| formula | symmetry | functional | density of states within about 0.2 eV of the Fermi level [states/eV per atom] |
|---|---|---|---|
| Rh3PtAl4 | #47 | LDA | 0.264 |